DFT results

Compound  Space group  Theory  Remark  Formation enthalpy [eV atom⁻¹]
zirconium titanium antimonide (ZrTi6Sb6)  P6/mmm  optB88-vdW  doubtful: it includes the strain energy of another functional's geometry  -0.49